DFT results

uncovered (111) face of iridium, surface Ir atom (bonded to H and 9 Ir, and to Si of the adsorbate; 0.2 Å above the adsorbate-free surface's top heavy atom; one of 3 alike) beside reacted SiH3Cl (split into ClSi (on Ir) and 3 × H (on Ir)), adsorption density 0.98 nm⁻²; r²SCAN ΔSCF on r²SCAN+rVV10 geometries (remark: its lab check passed, but had no case like this; other products may be lower); Ir 4f7/2 core-electron binding energy (CEBE) from EF on a scale anchored to one measured line 60.78 eV; Ir 4f7/2 CLS relative to the substrate component -0.03 eV; initial-state part of BE(Ir 4f7/2) − BE(substrate Ir 4f7/2) -0.31 eV; core-hole screening contribution to the Ir 4f7/2 BE shift relative to the substrate signal 0.28 eV